First-principles data

Q: What does DFT (r2SCAN) give for D011 NiAl3 (at 300 K)?
A: The cubic forces at classical thermal displacements percent of harmonic is 17, the four phonon percent of heat carrying phonons scattering is 5 and the tunnelling percent of conductivity is 6.

Task: estimate the r²SCAN+rVV10 result for HfSe2 in R-3m (at 600 K).
Answer: cubic forces at classical thermal displacements percent of harmonic 25, four phonon percent of heat carrying phonons scattering 12 and tunnelling percent of conductivity 2

Task: estimate the r²SCAN+rVV10 result for FeZr6Cl14 in Cmce, orthorhombic (at 300 K).
Answer: cubic forces at classical thermal displacements percent of harmonic 17, four phonon percent of heat carrying phonons scattering 11 and tunnelling percent of conductivity 10

Task: estimate the r²SCAN+rVV10 result for TlHoSe2 in R-3m, rhombohedral (at 300 K).
Answer: cubic forces at classical thermal displacements percent of harmonic 21, four phonon percent of heat carrying phonons scattering 21 and tunnelling percent of conductivity 4

Task: estimate the r²SCAN+U result for MnTaWO6 in P42nm, tetragonal (at 300 K).
Answer: cubic forces at classical thermal displacements percent of harmonic 15, four phonon percent of heat carrying phonons scattering 8 and tunnelling percent of conductivity 8

Task: estimate the r²SCAN+rVV10 result for PdTi2S6 in P-1 (at 300 K).
Answer: cubic forces at classical thermal displacements percent of harmonic 17, four phonon percent of heat carrying phonons scattering 7 and tunnelling percent of conductivity 2

Q: What does DFT (r2SCAN) give for Th2N2Se in P-3m1, trigonal (at 600 K)?
A: The cubic forces at classical thermal displacements percent of harmonic is 17, the four phonon percent of heat carrying phonons scattering is 11 and the tunnelling percent of conductivity is 2.

Task: estimate the r²SCAN+rVV10 result for Ba2Cu2ZrSe5 in C2/m, monoclinic (at 300 K).
Answer: cubic forces at classical thermal displacements percent of harmonic 23, four phonon percent of heat carrying phonons scattering 14 and tunnelling percent of conductivity 11

Task: estimate the DFT (r2SCAN) result for double perovskite LiLa2OsO6 (at 300 K).
Answer: cubic forces at classical thermal displacements percent of harmonic 16, four phonon percent of heat carrying phonons scattering 6 and tunnelling percent of conductivity 11

Q: What does DFT (r2SCAN) give for Sc5Si3 in P63/mcm, hexagonal (at 600 K)?
A: The cubic forces at classical thermal displacements percent of harmonic is 20, the four phonon percent of heat carrying phonons scattering is 13 and the tunnelling percent of conductivity is 12.

Q: What does DFT (r2SCAN) give for AgBiOF2 in Cmcm, orthorhombic (at 300 K)?
A: The cubic forces at classical thermal displacements percent of harmonic is 21, the four phonon percent of heat carrying phonons scattering is 17 and the tunnelling percent of conductivity is 16.

Task: estimate the DFT (r2SCAN) result for SrGa2P2 in R-3m, rhombohedral (at 300 K).
Answer: cubic forces at classical thermal displacements percent of harmonic 18, four phonon percent of heat carrying phonons scattering 7 and tunnelling percent of conductivity 1